Simulation summary

Q: What does HSE06 give for Ta(i) migration in polar orthorhombic hafnia (Pca2_1) (path: the lowest for long-range travel along one line, charge +2) (remark: depends on the cell's size; a rival form or path lies close; the supercell may bias an open shell's anisotropy; not checked against measurements)?
A: The slope of the migration barrier with tensile biaxial strain in the (001) plane is -152 meV/% and the slope of the migration barrier with tensile strain under uniaxial stress along [100] is -106 meV/%.

Q: What does PBEsol give for N migration by the interstitial mechanism in 4H-SiC (P63mc) (path: the lowest for long-range travel within one plane, charge 0) (remark: a rival form or path lies close; the supercell may bias an open shell's anisotropy; not checked against measurements)?
A: The slope of the migration barrier with tensile biaxial strain in the (001) plane is -33 meV/%, the slope of the migration barrier with tensile strain under uniaxial stress along [100] (minimum over orientations) is -72 meV/% and the slope of the migration barrier with tensile strain under uniaxial stress along [100] (maximum over orientations) is 99 meV/%.